LiAuTa2O6 (R3) was studied in GGA-PBEsol, where its direction-averaged hole mass m$_{h}$ (harmonic mean) equals 1.372 m_0.
Sn$_{2}$NF$_{4}$Cl (Pmmm) was studied in DFT-LDA (remark: doubtful), where its lowest Γ-point phonon frequency excluding acoustic modes (imaginary reported as negative) equals -238.7 1/cm.
Within AM05, Cu (Fm$\bar{3}$m) is found to have a near-Fermi-level density of states (DOS, window half-width ≈ 0.2 eV) of 0.292 states/eV per atom and an average band velocity magnitude at E$_{F}$ of 10.96 10⁵ m/s.
Within r²SCAN+D4, In$_{3}$GaN$_{4}$ (Amm2) (pressurized to 6 GPa) is found to have a calculated minimum direct band gap of 0.173 eV.